First-principles data

Compound  System  Method  Remark  Result
clean TiN(100)  Mo(CO)6 adsorbed on a full inhibitor layer of HCOOH (bound by HCOOH → CHO2* + ½ H2; 5.6 per nm²), less one molecule per cell,, 1.78 nm² of surface per supercell  r2SCAN+rVV10  its electronic state is in doubt  d(O_ads–Ti_surf), shortest 2.24 Å; height of the precursor Mo atom above the topmost heavy atom of the undisturbed layer 2.6 Å; Q<sub>Bader</sub>(adsorbate) -0.06 e
bare C54-TiSi2(001)  H2O adsorbed on a full inhibitor layer of acetic acid (bound by AcOH → C2H3O2* + H*; 3.2 per nm²), 1.57 nm² cell  r2SCAN+rVV10  includes a rearrangement of the surface; the slab has a lower form  d(O_ads–Ti_surf), shortest 2.25 Å; d(H_ads–O_surf), shortest 1.92 Å; Q<sub>Bader</sub>(adsorbate) -0.01 e